First-principles data

burnt lime (CaO) was studied in derived from the RPA on formation and cohesion (on r2SCAN's orbitals), where its formation energy per O atom by the RPA equals -6.47 eV. Mg7Hf(BO3)6 (R-3) was studied in derived from the RPA on formation and cohesion (on r2SCAN's orbitals), where its formation energy per O atom by the RPA equals -5.26 eV. CaWO4 (I41/a) was studied in derived from the RPA on formation and cohesion (on r2SCAN's orbitals), where its formation energy per O atom by the RPA equals -4.19 eV.